When BiHg8 (P-1) is calculated with r2SCAN+rVV10, for the best-conducting or the mean polarisation, the lowest plasmon energy (best-conducting or mean polarization) is 7.55 eV.
We ran r2SCAN+rVV10, for the best-conducting or the mean polarisation on BiSbSr (P2_1/m) (remark: above a zero of ε1 at 0.20 eV that is too damped to count) and found that its lowest plasmon energy (best-conducting or mean polarization) is 12.87 eV.
We ran r2SCAN, for the best-conducting or the mean polarisation on GaTb (Cmcm) (remark: above a zero of ε1 at 2.00 eV that is too damped to count) and found that its lowest plasmon energy (best-conducting or mean polarization) is 13.49 eV.
When BiGaLaSb (C222_1) is calculated with r2SCAN+rVV10, for the best-conducting or the mean polarisation (remark: above a zero of ε1 at 1.86 eV that is too damped to count), the lowest plasmon energy (best-conducting or mean polarization) is 13.96 eV.